Simulation summary

Task: estimate the MACE-MPA-0 (machine-learned potential) result for a neutral In vacancy in CsInO2 [P63/mmc] (32-atom cell, from the pure elements).
Answer: E<sub>form</sub> 6.71 eV

Task: estimate the DFT (PBEsol) result for a neutral Al-on-In antisite (next to 1 As and 3 P) in Al<sub>2</sub>In<sub>2</sub>P<sub>3</sub>As [Pm] (32-atom cell, from the pure elements).
Answer: E<sub>form</sub> -0.76 eV

Task: estimate the LAK result for a neutral As vacancy (3-fold site) in As2S3 [C2/m] (30-atom cell, As-rich) (remark: doubtful: it includes the strain energy of another functional's geometry).
Answer: E<sub>form</sub> 1.10 eV

Task: estimate the DFT (PBE) result for a neutral O interstitial in TiZrPb<sub>2</sub>O<sub>6</sub> [Pmm2] (30-atom cell, from the pure elements) (remark: doubtful: it includes the strain energy of another functional's geometry).
Answer: E<sub>form</sub> 1.11 eV

Task: estimate the SevenNet-0+D3(BJ) (machine-learned potential) result for a neutral P-on-Al antisite in AlInP<sub>2</sub> [P-4m2] (32-atom cell, from the pure elements).
Answer: E<sub>form</sub> 1.66 eV

Task: estimate the DFT (PBE) result for a neutral Zn interstitial in ZnHg<sub>2</sub>TeS<sub>2</sub> [Cm] (30-atom cell, from the pure elements).
Answer: E<sub>form</sub> 1.02 eV

Q: What does DFT (PBEsol) give for the neutral Si vacancy in Y<sub>3</sub>Si<sub>2</sub>I [P-3m1] (24-atom cell, from the pure elements)?
A: The E<sub>form</sub> is 1.78 eV.

Q: What does MACE-MPA-0 (machine-learned potential) give for the neutral O interstitial in rhombohedral GeTe (32-atom cell, Ge-rich)?
A: The E<sub>form</sub> is -0.85 eV.

Q: What does DFT (PBE) give for a neutral Sn vacancy (site 2 of 2) in Sn4Ge2HfSiO16 [Fmmm] (24-atom cell, from the pure elements) (remark: doubtful)?
A: The E<sub>form</sub> is 10.88 eV.

Task: estimate the DFT-LDA result for the neutral Ta vacancy (site 3 of 3) in MoTa<sub>3</sub>Se<sub>8</sub> [P1] (24-atom cell, from the pure elements) (remark: doubtful: it includes the strain energy of another functional's geometry).
Answer: E<sub>form</sub> 4.17 eV

Task: estimate the DFT (PBEsol) result for the neutral O interstitial in NbC [I4/mmm] (under -0.8% of biaxial strain in the (001) plane, 32-atom cell, Nb-rich).
Answer: E<sub>form</sub> 2.07 eV

Task: estimate the DFT-LDA result for a neutral P interstitial in Cd<sub>2</sub>PI [P3m1] (36-atom cell, from the pure elements) (remark: doubtful: it includes the strain energy of another functional's geometry).
Answer: E<sub>form</sub> 1.23 eV

Q: What does DFT (r2SCAN) give for a neutral Cs vacancy in cubic CsO4Cl [F-43m] (24-atom cell, from the pure elements) (remark: doubtful: it includes the strain energy of another functional's geometry)?
A: The E<sub>form</sub> is 6.61 eV.

Q: What does r2SCAN+D3(BJ)-ATM give for the neutral O vacancy (next to 3 Mg and 3 Zn) in ZnMg<sub>2</sub>O<sub>3</sub> [P-3m1] (24-atom cell, from the pure elements)?
A: The E<sub>form</sub> is 5.88 eV.

Q: What does DFT (PBE) give for a neutral Fe-on-Al antisite in L12 Fe<sub>3</sub>Al (32-atom cell, Fe-rich) (remark: doubtful: it includes the strain energy of another functional's geometry)?
A: The E<sub>form</sub> is 0.89 eV.

Task: estimate the DFT (PBE) result for the neutral Te vacancy (site 1 of 4) in Sb<sub>2</sub>SeTe<sub>2</sub> [P1] (30-atom cell, from the pure elements).
Answer: E<sub>form</sub> 1.21 eV

Task: estimate the PBE+D3(BJ) result for a neutral Mo-on-W antisite (site 1 of 3) in MoW<sub>3</sub>S<sub>8</sub> [Pmm2] (24-atom cell, from the pure elements).
Answer: E<sub>form</sub> -0.16 eV

Task: estimate the DFT (PBEsol) result for the neutral Mo vacancy in MoW<sub>3</sub>B<sub>8</sub> [P3m1] (48-atom cell, from the pure elements).
Answer: E<sub>form</sub> 3.15 eV

Q: What does PBEsol+D3 give for the neutral Al vacancy (site 3 of 5) in Al<sub>5</sub>P<sub>4</sub>As [R3m] (30-atom cell, from the pure elements) (remark: doubtful: it includes the strain energy of another functional's geometry)?
A: The E<sub>form</sub> is 5.04 eV.

Q: What does DFT (PBEsol) give for the neutral O vacancy (next to 1 Ge and 2 Sn) in Sn<sub>2</sub>GeSiO<sub>8</sub> [Cmmm] (24-atom cell, from the pure elements)?
A: The E<sub>form</sub> is 3.94 eV.

Task: estimate the PET-OMAD-S (machine-learned potential) result for the neutral N vacancy in ZrHfN<sub>2</sub> [R-3m] (28-atom cell, from the pure elements).
Answer: E<sub>form</sub> 3.33 eV

Q: What does DFT (PBEsol) give for the neutral Pt vacancy in Ni<sub>2</sub>PtFe [Cmmm] (32-atom cell, from the pure elements)?
A: The E<sub>form</sub> is 2.19 eV.

Task: estimate the PET-OMat-S (machine-learned potential) result for the neutral In vacancy (4-fold site) in Al<sub>4</sub>In<sub>2</sub>N<sub>5</sub>P [P3m1] (36-atom cell, from the pure elements).
Answer: E<sub>form</sub> 4.84 eV

Q: What does r2SCAN+rVV10 give for a neutral Si-on-C antisite (next to 1 Si and 3 Ta) in TaSiC2 [P63mc] (32-atom cell, from the pure elements) (remark: doubtful: it includes the strain energy of another functional's geometry)?
A: The E<sub>form</sub> is 3.02 eV.